Simulation summary

Compound; Theory; Remark; Bond cleavage energy at 0 K [eV]
the gas-phase dissociation MgI(OH) → MgI + OH; CCSD(T)//ωB97X-D3(BJ); not checked against measurements; 4.69